According to r2SCAN+rVV10, w-GaN:Sc with Sc at 25% of cation sites ((0001) film, 0% biaxial strain, one Ga₃₆Sc₁₂N₄₈ SQS) has a calculated density of 5.366 g cm⁻³, an effective polar phonon frequency perpendicular to c of 544 cm^-1 and an effective polar phonon frequency parallel to c of 481 cm^-1.

According to rev-vdW-DF2, solid C2H8Br2Si2 (SMILES Br[SiH2]CC[SiH2]Br) (molecular solid, Pbca (No. 61), 4 formula units per unit cell) has a crystal density of 2.105 g cm⁻³, a length of the shortest crystallographic axis of 7.957 Å, an intermediate lattice parameter of 9.875 Å, a longest lattice parameter of 9.960 Å and a frequency of the lowest optical mode at the Γ point of 27 cm^-1.

At the r2SCAN+rVV10 level, lanthanum-doped tetragonal ZrO₂ (space group P42/nmc) with La on 6.25% of its cation sites and compensating vacancies on 1.56% of its O sites (coherent with the (111) plane of the polar phase at +2% biaxial strain, in its own most stable orientation, one SQS supercell (Zr₃₀La₂O₆₃)) (remark: the tetragonal cell is distorted, and is tetragonal only on average) shows a calculated density of 5.978 g cm⁻³ and an effective polar optical phonon frequency of 232 cm^-1.

At the r2SCAN+rVV10 level, monoclinic (P21/c) ZrO2 with Mn on 6.25% of the cation sites and compensating vacancies on 3.12% of the O sites (stress-free, one quasi-random Zr30Mn2O62 cell) shows a calculated density of 5.683 g cm⁻³ and an effective polar optical phonon frequency of 345 cm^-1.

At the r2SCAN+rVV10 level, Hf₀.₂₅Zr₀.₇₅O₂:Sr (Pca2₁, 3.12% cation-site substitution, 1.56% of O sites vacant for charge balance) (fully relaxed, single Zr₂₄Hf₇SrO₆₃ SQS) shows a calculated density of 6.928 g cm⁻³ and an effective polar optical phonon frequency of 302 cm^-1.

According to r2SCAN+rVV10, HfO₂:Mg (Pca2₁, 6.25% cation-site substitution, 3.12% of O sites vacant for charge balance) (fully relaxed, single Hf₃₀Mg₂O₆₂ SQS) has a calculated density of 10.036 g cm⁻³ and an effective polar optical phonon frequency of 306 cm^-1.

According to r2SCAN+rVV10, Ce-doped tetragonal HfO₂ (P42/nmc) with 37.5% of the cation sites substituted (fully relaxed, single Hf₂₀Ce₁₂O₆₄ SQS) (remark: the tetragonal cell is distorted, and is tetragonal only on average) has a calculated density of 9.067 g cm⁻³ and an effective polar optical phonon frequency of 254 cm^-1.

According to r2SCAN+rVV10, oxygen-deficient monoclinic ZrO₂ (P21/c) with Al at a cation fraction of 12.5%, compensating vacancies at 3.12% of the oxygen positions and plane-by-plane dopant filling of contiguous cation planes normal to the polar cell's b axis (Zr₂₈Al₄O₆₂ supercell, cell shape and volume relaxed to zero stress) (remark: the monoclinic phase is strongly distorted) has a calculated density of 5.492 g cm⁻³ and an effective polar optical phonon frequency of 351 cm^-1.

At the r2SCAN+rVV10 level, w-AlN:Sc with Sc at 33.3% of cation sites ((0001) film, -2% biaxial strain, one Al₃₂Sc₁₆N₄₈ SQS) shows a calculated density of 3.448 g cm⁻³, an effective polar phonon frequency perpendicular to c of 631 cm^-1 and an effective polar phonon frequency parallel to c of 537 cm^-1.

According to PBEsol, germanium atoms randomly occupying silicon lattice sites in nickel monosilicide (NiSi) (Pnma) (defect-to-lattice-site ratio 3.1:100, corresponding to 6% of the silicon positions) has a theoretical density of 6.25 g cm⁻³ and a relative volume difference from the pristine crystal with the same number of sites (uncertain by 0.5 percentage points or more) of 0.6 %.

At the r2SCAN+rVV10 level, Al+P co-substituted HfO₂ with the tetragonal P42/nmc structure (cation-site fractions: 6.25% Al, 6.25% P) (fully relaxed, single Hf₂₈Al₂P₂O₆₄ SQS) (remark: the tetragonal cell is distorted, and is tetragonal only on average) shows a calculated density of 9.720 g cm⁻³ and an effective polar optical phonon frequency of 266 cm^-1.

According to r2SCAN+rVV10, the P21/c monoclinic phase of Hf₀.₅Zr₀.₅O₂ with Ti dopants occupying 6.25% of cation sites (coherent with the (001) plane of the polar phase at -2% biaxial strain, in its own most stable orientation, one SQS supercell (Hf₁₅Zr₁₅Ti₂O₆₄)) has a calculated density of 8.040 g cm⁻³ and an effective polar optical phonon frequency of 360 cm^-1.